Computed values

crystal  space group  case  theory  vacuum work function [eV]
HfTiC  No. 65  (010) facet, thickness t = 11.5 Å  r2SCAN  3.6